Simulation summary

## Ga5AsSb4 [I-4m2]
PBEsol results
E_f: -0.1 eV/atom